Q: What does r2SCAN give for GaV4C2S (#187)?
A: The permittivity at 633 nm (ε1) is 5.3 and the permittivity at 633 nm (ε2) is 17.

Q: What does r2SCAN give for Pd3LaGe (#107) (remark: metallic, and in good metals electrons carry most of the heat)?
A: The bulk over shear modulus is 3.50, the longitudinal sound speed is 4.27 km/s, the transverse sound speed is 1.94 km/s, the mean sound speed is 2.19 km/s, the Debye temperature is 243 K and the minimum lattice thermal conductivity is 0.63 W/(m K).

Q: What does r2SCAN give for Pt12TiSc3 (#123)?
A: The permittivity at 633 nm (ε1) is 17 and the permittivity at 633 nm (ε2) is 31.

Task: estimate the r2SCAN result for RuCaSi2 (#11).
Answer: volume 18 Å³/atom

Q: What does r2SCAN+U give for MnSiB2O6 (#148)?
A: The log moment slope with log volume is 0.03 and the hydrostatic bulk modulus is 169 GPa.

Q: What does r2SCAN+rVV10 give for TlIF (#14)?
A: The energy above hull is 56 meV/atom, the cohesive energy is 2.79 eV/atom, the density is 6.93 g/cm³ and the formation energy with spin-orbit coupling is -1.167 eV/atom.

Q: What does r2SCAN give for Ir2VTi5 (#115)?
A: The mean spins with what they induce (V) is 0.63 μB.

Q: What does r2SCAN+U give for MnF3 (Pbam)?
A: The electrons per atom (filled shells, Mn 3d) is 4.7, the band centre from the valence band top (filled shells, Mn 3d) is -3.93 eV, the electrons per atom (filled shells, F 2p) is 5.6 and the band centre from the valence band top (filled shells, F 2p) is -4.07 eV.

Q: What does r2SCAN give for Au3Pt (#166)?
A: The interband ε2 (3 eV) is 8.6 and the interband ε2 (5 eV) is 5.5.

Q: What does r2SCAN+rVV10 give for C13H15N3O3 (#9)?
A: The distance to the next valence band is 0.00 eV.

Q: What does r2SCAN give for TiCu2S3 (#36)?
A: The field gradient Vzz (Cu) is 2.53 ×10²¹ V/m², the field gradient's asymmetry (Cu) is 0.63, the quadrupole coupling size (Cu) is 13.5 MHz, the highest NQR line (Cu) is 7.17 MHz, the field gradient Vzz (Ti) is 1.87 ×10²¹ V/m² and the field gradient's asymmetry (Ti) is 0.94.

Q: What does r2SCAN give for MnIrPd6 (Fm-3m)?
A: The electrons per atom (filled shells, Mn 3d) is 5.4, the band centre from the Fermi level (filled shells, Mn 3d) is -3.00 eV, the electrons per atom (filled shells, Ir 5d) is 7.9, the band centre from the Fermi level (filled shells, Ir 5d) is -2.69 eV, the electrons per atom (filled shells, Pd 4d) is 9.3 and the band centre from the Fermi level (filled shells, Pd 4d) is -2.85 eV.